Simulation summary

We ran r²SCAN+rVV10 with HSE06 band edges on O on Sb's site in BaCaMgSbP (space group Cmc21) (in the growth that favours it most) and found that its defect formation energy of the +1 charge state for EF at the valence band edge is 1.61 eV, its defect formation energy of the 0 charge state for EF at the valence band edge is 2.81 eV and its defect formation energy of the -1 charge state for EF at the valence band edge is 4.72 eV.
We ran r2SCAN on a (1 1 6)-oriented Ca2Pt7AlP3 surface (space group I-4m2, tetragonal) (terminated by PtP over 2 Pt) and found that its surface energy γ is 1.1 J m-2.
We ran r2SCAN on a dilute Al solute in YbPdIn2 (space group Cmcm) (remark: it replaces In; with a chemical potential of -0.42 eV for the replaced atom) and found that its heat of solution with respect to the pure elemental solute is -0.38 eV.
We ran r²SCAN with HSE06 band edges on an interstitial H atom in LaAg3P2S8 (space group C2/c, monoclinic) (defect formation energy minimized over growth conditions) and found that its formation energy with the Fermi level at midgap is 1.64 eV.
We ran r²SCAN+rVV10 on a learned potential's paths on Ge migration by the vacancy mechanism in GeAs2Te4 (space group R-3m) (charge: 2, path: the easiest) and found that its migration energy is 1.84 eV.
We ran HSE06 on a (1 1 0)-oriented ZnMnAl4Se8 surface (space group P-4, tetragonal) (terminated by ZnAlSe2 (out of ZnMnAl2Se4) over Al2Se4, from the bulk band edges) and found that its ionization potential is 7.0 eV.
We ran r2SCAN on a (1 0 -1)-oriented Hf6N5 surface (space group C2/m, monoclinic) (terminated by Hf6N5 over Hf6N5) and found that its surface energy γ is 1.7 J m-2.
We ran r²SCAN+rVV10 on a neutral missing Cd atom in HgCdS2 (space group Pna21, orthorhombic) (Cd-rich) and found that its variation of the total magnetic moment is 0.0 Bohr magnetons.
When a missing O atom in C9H7NO4Zn (space group C2/c, monoclinic) (8f position, fractional coordinates 0.06, 0.1, 0.57, with the compound's decomposition products as reservoirs) is calculated with r²SCAN+rVV10 with HSE06 band edges, the formation energy with the Fermi level at midgap is 1.93 eV.
We ran r2SCAN on Ba on Hf's site next to Ti on Hf's site in monoclinic HfO2 (space group P21/c) and found that its metastable (−/2−) charge transition level above the VBM is 0.94 eV.
We ran HSE06 on C on As's site in CdGa4As4Se (space group R3m) (site 3a at 0 0 0.85) and found that its (0/−) charge transition level above the VBM is 0.04 eV and its (0/−) charge transition level below the CBM is 1.07 eV.
When a (1 0 0)-oriented As2O5 surface (space group P41212, tetragonal) (terminated by O over O and As, from the bulk band edges) is calculated with HSE06, the EA is 7.2 eV.
We ran HSE06 on diffusion of interstitial Ag in 4H-SiC (q=+1) (remark: this method missed its lab check) and found that its energy barrier for diffusion within the (0 0 1) plane is 0.46 eV.
When a (1 0 0)-oriented AgTaO(SeO3)2 surface (space group Cmcm, orthorhombic) (terminated by Se over O, from the bulk band edges) is calculated with HSE06, the EA is 2.2 eV.
We ran r²SCAN+rVV10 on Ru2TeSe3 (space group Pm, monoclinic) and found that its monolayer thickness between outermost atomic centers is 3.30 Å, its layer strain upon isolation from the bulk is -1.1 %, its center-to-center distance between adjacent layers in the bulk is 5.85 Å and its nearest atom-pair distance across the interlayer gap is 3.34 Å.
We ran r2SCAN on a (1 1 0)-oriented U2Co2In surface (space group P4/mbm, tetragonal) (terminated by U over Co) and found that its work function is 3.1 eV.